Calculated properties

formula; space group; system; lab value; functional; result
LiI; P4/nmm; -; LiI (Fm-3m): static permittivity = 16.85; r2SCAN+D4; static dielectric constant 4.9
MgCdSn2O6; R3; -; -; HSE06; "calculated lowest direct bandgap 3.63 eV; ρ_calc 6.48 g/cc; energy above the convex hull of competing phases 27 meV per atom"
Tb3ZrS6; Pnnm; -; -; r2SCAN+rVV10; formation energy per atom -2.29 eV/atom
silver tantalate; R-3; -; AgTaO3 (perovskite type): density = 9.244 g/cm³ (X-ray cell volume); HSE06; "calculated lowest direct bandgap 3.95 eV; calculated Eg^SOC 3.85 eV; ρ_calc 8.09 g/cc; energy above the convex hull of competing phases 7 meV per atom"
HgBe5I12; C2; -; -; r2SCAN, from the elastic constants; "polycrystalline P-wave velocity VP 1.92 km s⁻¹; polycrystalline shear wave velocity vs 1.12 km s⁻¹; θD from the elastic constants Cij 103 K"
Sr2PtIn2As3; P-6m2; -; -; r2SCAN; net magnetization 0.00 μ_B/atom
calcium tetraborate; Pmn21; temperature: 300; -; HSE06; "HSE06 BTE lattice thermal conductivity κL in the best-conducting direction at 300 K 9.90 W/m-K; isotropic average of κl at 300 K in the absence of isotopic disorder (HSE06 Boltzmann transport calculation) 8.78 W/m-K; HSE06-BTE ratio of four-phonon to total scattering for heat-conducting modes at T = 300 K 8.0 %; MFP below which phonons contribute 50% of κ_lat at 300 K (HSE06, BTE) 10.0 nm; a-axis lattice thermal conductivity at 300 K (BTE, HSE06) 5.82 W/m-K; lattice thermal conductivity along the b axis at 300 K from the Boltzmann transport equation with HSE06 9.83 W/m-K"
scandium monosulfide; P63/mmc; -; -; anisotropic Eliashberg theory in r2SCAN; anisotropic Eliashberg Tc (r2SCAN, with any spin-orbit correction) 1.5 K